DFT results

tetragonal TiTa$_{2}$NbC$_{4}$ (100) (I$\bar{4}$m2), 8.8 Å thick film; DFT-HSE06; density of states within about 0.2 eV of the Fermi energy 0.235 states/eV per atom
CaAu3Sn3 (P21/m), (010) surface, 4.7 Å film; DFT (LDA) (remark: doubtful); density of states within about 0.2 eV of the Fermi energy 0.347 states/eV per atom
monoclinic FePd$_{6}$Zn$_{5}$ (100) (C2/m), 19.6 Å thick film; optB88-vdW; density of states within about 0.2 eV of the Fermi energy 0.452 states/eV per atom; spin polarization around the Fermi energy -37.78 %; largest local magnetic moment (spin contribution) 3.152 μB
monoclinic Nb$_{5}$V (110) (C2/m), 12.2 Å thick film; HISS+SOC; density of states within about 0.2 eV of the Fermi energy 0.896 states/eV per atom
tetragonal NbFe$_{4}$Pt$_{5}$ (101) (P4/mmm), 10.8 Å thick film; DFT-HSE06; density of states within about 0.2 eV of the Fermi energy 0.351 states/eV per atom; spin polarization around the Fermi energy -14.86 %; largest local magnetic moment (spin contribution) 3.664 μB
orthorhombic Pd$_{3}$Bi (100) (Pmma), 11.7 Å thick film; DFT-PBEsol; density of states within about 0.2 eV of the Fermi energy 0.468 states/eV per atom
PtAg$_{3}$, (010) thin film, approximately 8 Å thick, {110} in cubic notation, with gold replacing the outermost silver; DFT-r2SCAN; density of states within about 0.2 eV of the Fermi energy 0.257 states/eV per atom
HfTi2C2 (R-3m), (11-20) surface, 7.9 Å film; DFT-HSE06; density of states within about 0.2 eV of the Fermi energy 0.422 states/eV per atom
monoclinic Cu$_{5}$Ge (100) (C2/m), 7.6 Å thick film; HSE12s (remark: doubtful); density of states within about 0.2 eV of the Fermi energy 0.196 states/eV per atom
Nb2WMo (F-43m), (110) surface, 4.5 Å film; DFT-r2SCAN (remark: doubtful); density of states within about 0.2 eV of the Fermi energy 0.898 states/eV per atom
tetragonal RhNi$_{2}$Al$_{3}$ (101) (P4/mmm), 13.8 Å thick film; HISS; density of states within about 0.2 eV of the Fermi energy 0.289 states/eV per atom
Na (Im-3m), (111) surface, 4.8 Å film; r2SCAN+D3(BJ) (remark: doubtful); density of states within about 0.2 eV of the Fermi energy 0.518 states/eV per atom
tetragonal TaAu$_{5}$ (110) (P4/mmm), 8.2 Å thick film; DFT-PBEsol; density of states within about 0.2 eV of the Fermi energy 0.595 states/eV per atom
Au$_{2}$Ag$_{3}$, (0001) thin film, roughly 12 Å in thickness, corresponding to a {111} face of the cubic parent; LDA+SOC; density of states within about 0.2 eV of the Fermi energy 0.289 states/eV per atom
orthorhombic La$_{3}$Bi$_{2}$Te (001) (Immm), 13.8 Å thick film; DFT-PBEsol; density of states within about 0.2 eV of the Fermi energy 0.569 states/eV per atom
hexagonal Ta$_{3}$AsP$_{2}$ (11$\bar{2}$0) (P$\bar{6}$m2), 9.9 Å thick film; r2SCAN+SOC; density of states within about 0.2 eV of the Fermi energy 0.338 states/eV per atom